First-principles data

AgCuSn in Pmc2$_{1}$, no. 26 / DFT (r2SCAN) / formation enthalpy 0.19 eV per atom
BeZn$_{3}$Te$_{4}$ in P$\bar{4}$m2, no. 115, (100) biaxial strain, ε = +1.2% / OFR2 / calculated band gap E$_{g}$ 1.79 eV
Si2GeSn in P3m1, -1% biaxial strain in the (10-10) plane / AM05 (remark: doubtful: the average over energy may be far from the value at the Fermi level itself, and can even change the other way) / electronic DOS in a window of about ±0.2 eV centered on the Fermi energy 0.116 states/eV per atom
Zr$_{3}$C$_{2}$ in R3m, no. 160 / DFT (r2SCAN) / electronic DOS in a window of about ±0.2 eV centered on the Fermi energy 0.599 states/eV per atom / direction-averaged ω$_{p}$ 2.660 eV / basal-plane Drude plasma energy ħω_p 2.962 eV / Drude plasma energy ħω_p along the c axis 1.918 eV / direction-averaged ρλ 26.26 10⁻¹⁶ Ω m² / resistivity–mean free path product in the basal plane 22.14 10⁻¹⁶ Ω m²
Ti3Sn in Pm-3m, -1.6% biaxial strain in the (001) plane / BEEF-vdW / lowest optical phonon frequency at Γ (imaginary shown as negative) 142.9 cm-1
TiV$_{2}$WN$_{4}$ in P3m1, no. 156 / r2SCAN+SOC / electronic DOS in a window of about ±0.2 eV centered on the Fermi energy 0.295 states/eV per atom
AgC$_{2}$N$_{3}$ in Pnma, no. 62, uniaxial ε_[001] = -3%, ε$_{⊥}$ = 0 / hybrid DFT (HSE06) / calculated minimum direct band gap 5.161 eV
V3Nb3Ir2 in R32 / WC (remark: doubtful: it includes the strain energy of another functional's geometry) / formation enthalpy -0.42 eV per atom